According to LAK, C1 Si1 in P-6m2 ([1-100] axis strained uniaxially by -1%) has an average electron effective mass of 0.46 m_0. Experimentally, unstrained C1 Si1 (phase not stated) has an electron mass of 0.6 m_e (mean value).
According to r2SCAN+D4, Mg5 O7 Zn2 in C2/m has an average electron effective mass of 0.34 m_0.
At the PBE level, O6 Pb2 Sn1 Ti1 in R3m ((0001) biaxial strain, ε = +2%) shows a strain-induced change in total energy of 8.641 meV atom⁻¹ and a ⟨σ∥⟩ (tension positive) of 5.274 GPa.
At the LDA level, Ag2 Fe1 Ni3 O8 in R-3m shows a ρ of 6.803 g cm⁻³, an average nearest-neighbor distance of 1.920 angstrom, a cell parameter a of 5.930 angstrom, a cell length c of 13.84 angstrom and a mean distance between the silver site and the 4 closest atoms of 2.097 angstrom.
At the PBE level, Ba2 Bi1 O6 V1 in P4/mmm shows a magnetic moment of 0.1 μB/atom.
At the revPBE level, As1 Se3 Tl3 in R3m shows an average electron effective mass of 0.34 m_0.
According to PBE, Co2 Ni3 Si10 in C2/m has a cell parameter a of 12.64 angstrom, a unit-cell parameter b of 3.808 angstrom, a cell length c of 9.344 angstrom, a ρ of 4.881 g cm⁻³, an average nearest-neighbor distance of 2.316 angstrom and a conventional unit cell angle β of 119.6 °.
At the r2SCAN+rVV10 level, tausonite (SrTiO3) ([110] axis strained uniaxially by -2%) (remark: doubtful) shows a hole effective mass (harmonic mean over directions) of 1.146 m_0.
According to PBE+D3(BJ), ordered Hf0.5Zr0.5Se2 in P-3m1 (remark: doubtful: the gap is so narrow that the bands may be crossed or inverted) has a calculated band-gap energy of 0.1 eV.
According to PBE, Ga3 Lu1 O6 in Cm has an average nearest-neighbor distance of 1.899 angstrom, a cell parameter a of 11.83 angstrom, a unit-cell parameter b of 3.261 angstrom, a cell length c of 7.044 angstrom and a conventional unit cell angle β of 110.4 °.
At the r²SCAN level, Ge3 Hf3 N8 in P-6 shows a cell parameter a of 8.511 angstrom, a cell length c of 3.253 angstrom, a ρ of 7.042 g cm⁻³, an average nearest-neighbor distance of 1.902 angstrom, a minimum first-shell coordination distance d_min of Ge of 1.841 angstrom and a maximum first-shell bond length around germanium of 1.908 angstrom.
At the WC level, Ag1 Bi1 Cu1 Pd1 in P3m1 shows a DOS within ~0.2 eV of EF of 0.375 states/eV per atom and a mean Fermi velocity ⟨vF⟩ of 7.563 10⁵ m/s.
At the LDA level, Na1 O2 S1 Ta1 in P4/mmm ((110) biaxial strain, ε = -1%) shows a volume of 15 Å^3/atom.
According to PBE, tetragonal perovskite PbTiO3 ((100) biaxial strain, ε = -1.2%) (remark: without LO-TO splitting) has a highest optical phonon frequency at Γ of 743 cm^-1. Experiment gives unstrained PbTiO3 (tetragonal, P4mm) a highest zone-centre phonon of 794 cm⁻¹ (single crystal, A1(LO3) mode, Raman).
According to PBEsol, NiPd in P-3m1 has a longitudinal wave velocity of the polycrystalline aggregate of 5.146 km/s, a shear sound speed (polycrystalline) of 2.347 km/s and an elastic-constant Debye temperature TD of 337.2 K.
According to PBE0, Sc3GaO6 in R3 (at 12 GPa) has a calculated minimum direct band gap of 7.409 eV.